Simulation summary

We ran r2SCAN on K2PdI2Br4 [Cm] and found that its formation enthalpy is -1.03 eV/atom.
We ran r2SCAN on actinium tantalum oxide (AcTaO4) [P2/c] and found that its formation enthalpy is -3.50 eV/atom.